Computed values

Compound  System  Method  Remark  Result
reaction of H₂O with GeH₂F(SiH₃) in water to give H₂ and GeHF(OH)(SiH₃)  undissociated molecules at 1 mol/L in pure water, no explicit solvent  r2SCAN-D4/SMD//B3LYP-D4  checked against only a few measurements  ΔG of reaction (25 °C) -26.6 kJ mol⁻¹
aqueous reaction H2F2O2Si2 (SMILES F[Si]1(F)O[SiH2]O1) + H2O → SiF2(OH)(OSiH2OH)  undissociated molecules at 1 mol/L in pure water, no explicit solvent  ωB97M-V/SMD//B3LYP-D4  checked against only a few measurements  ΔG of reaction (25 °C) -106.8 kJ mol⁻¹; electronic energy of reaction -131.2 kJ mol⁻¹
aqueous reaction HOOCCOOH + Si(OH)3(OAl(OH)2(H2O)) → Al(OH)2(OC(O)(C(O)(OH)))(H2O) + Si(OH)4  undissociated molecules at 1 mol/L in pure water, no explicit solvent  r2SCAN-D4/SMD//B3LYP-D4  checked against only a few measurements  ΔG of reaction (25 °C) -7.0 kJ mol⁻¹
reaction of H₂O₂ with SiH(SiH₃)₂(OSiH₃) in water to give H₂O and Si(OH)(SiH₃)₂(OSiH₃)  undissociated molecules at 1 mol/L in pure water, no explicit solvent  DLPNO-CCSD(T)/CBS//B3LYP-D4 plus ωB97M-V/SMD solvation  checked against only a few measurements  ΔG of reaction (25 °C) -441.8 kJ mol⁻¹
reaction HCl + Ge(OH)₃(OGeF₂(OH)) → GeF₂Cl(OH) + Ge(OH)₄ in aqueous solution  undissociated molecules at 1 mol/L in pure water, no explicit solvent  r2SCAN-D4/SMD//B3LYP-D4  checked against only a few measurements  ΔG of reaction (25 °C) -23.9 kJ mol⁻¹
conversion of Sc(OH)₂(OScF₂(H₂O))(H₂O) into ScF₂(OH)(H₂O) and Sc(OH)₃(H₂O) by reaction with H₂O in water  undissociated molecules at 1 mol/L in pure water, no explicit solvent  DLPNO-CCSD(T)/CBS//B3LYP-D4 plus ωB97M-V/SMD solvation  checked against only a few measurements  ΔG of reaction (25 °C) 36.7 kJ mol⁻¹
the aqueous reaction Si(OH)(NH2)2(NHSiH3) + H2SO4 → SiH3(NH2) + Si(OH)(NH2)2(OS(O)2(OH))  undissociated molecules at 1 mol/L in pure water, no explicit solvent  r2SCAN-D4/SMD//B3LYP-D4  checked against only a few measurements  ΔG of reaction (25 °C) -107.0 kJ mol⁻¹